DFT results

CeTaN3 (No. 62), (100) face
functional: r2SCAN
surface energy per unit area: 1.37 J/m2

Sb14B19N19Te14S7 (No. 143)
functional: HSE06
theoretical E_g^dir: 1.28 eV
theoretical E_gap with SO coupling: 0.94 eV

Zr2CuSi (No. 62)
functional: r2SCAN
mass density: 6.47 g/cm^3
energy relative to competing phases: 64 meV atom⁻¹
energy of cohesion: 5.58 eV atom⁻¹
N(E_F): 0.73 per eV per atom

Cu2ReCl6 (No. 147)
functional: r2SCAN+rVV10
bulk modulus B_0: 22 GPa

Co6B (No. 127)
functional: r2SCAN
largest atomic magnetic moment: 2.01 μB
J_s: 1.68 T
absolute DOS spin polarization at E_F: 54 %
energy gain of the FM state over the most stable alternative spin configuration: 12 meV per magnetic atom

NaHg2O2 (No. 2)
functional: HSE06
theoretical E_g^dir: 2.17 eV
theoretical E_gap with SO coupling: 2.10 eV

Ti5Te6 (No. 12)
functional: a learned potential, on a structure that the potential relaxed and DFT didn't
volume of the MLFF-optimized structure without DFT optimization: 23.19 Å³/atom
MLIP formation energy (MLIP-relaxed structure, no DFT relaxation): -0.656 eV atom⁻¹
ML-potential decomposition energy (negative if stable, structure relaxed by the potential and not by DFT): 167 meV atom⁻¹

SrFe4V2O12 (No. 148)
functional: r2SCAN+U
E(lowest collinear) − E(spin spiral): 0.0 meV per magnetic atom
angular deviation δθ from collinearity for the nearest twisted spin pair in the magnetic spiral: 0.00 deg
turn angle per unit length of the magnetic spiral: 0 ° per nm

Sr2YCoO5 (No. 62)
functional: r2SCAN+U
mass density: 5.45 g/cm^3
energy relative to competing phases: 139 meV atom⁻¹

YHf3N3 (No. 10)
functional: r2SCAN
volume per atom: 14.0 Å³/atom

HfZr3W2Re6 (No. 8)
functional: r2SCAN
energy relative to competing phases: 8 meV atom⁻¹
N(E_F): 0.86 per eV per atom

VMoC (No. 18)
functional: r2SCAN
mass density: 7.58 g/cm^3
energy relative to competing phases: 48 meV atom⁻¹
energy of cohesion: 6.35 eV atom⁻¹
N(E_F): 0.56 per eV per atom